- MgO in Fm-3m: r2SCAN mean clamped-ion dielectric constant 2.997, direction-averaged n(0) 1.731, extraordinary minus ordinary refractive index 0.000 [experiment: electronic permittivity = 2.95 (table mostly at 300 K), refractive index = 1.74 (mean index)]
- ordered ReS1.5Se0.5 in P3m1, no. 156: LDA+SOC theoretical band gap 0.00 eV
- WS2 in P63/mmc, +0.5% biaxial strain in the (0001) plane: GFN1-xTB (tight binding) theoretical band gap 1.76 eV [experiment: unstrained WS2 (P63/mmc): band gap = 1.32 eV (indirect, bulk)]
- MgHg4SeTe4 in I-4, no. 82, under uniaxial strain of +1.5% in the [110] direction, other dimensions fixed: LDA elastic strain energy 1.420 meV per atom, uniaxial stress σ (positive in tension) 0.934 GPa